{"formula": "an O vacancy with 2 N in place of 2 O beside it near the interface of amorphous SiO2 on amorphous InGaZnO4", "case": "1.3 Å into the amorphous InGaZnO4 from interface 1", "xc": "TASK", "remark": "one site in one model; one charge is only metastable; the glass itself may hold the carrier; the same calculation in HSE06 missed its lab check", "(0/-1) charge transition level above the VBM of amorphous InGaZnO₄ [eV]": 3.23, "(0/-2) charge transition level above the VBM of amorphous InGaZnO₄ [eV]": 2.88, "(-1/-2) charge transition level above the VBM of amorphous InGaZnO₄ [eV]": 2.53}
{"formula": "O vacancy next to 2 substitutional N on 2 neighboring O sites, near the interface of amorphous Al₂O₃ on amorphous InGaZnO₄", "case": "depth in a-InGaZnO₄ = 0.2 Å, relative to interface 1", "xc": "HISS", "remark": "one site in one model; a metastable level in HSE06; the same calculation in HSE06 missed its lab check", "(+1/0) charge transition level above the VBM of amorphous InGaZnO₄ [eV]": 2.55}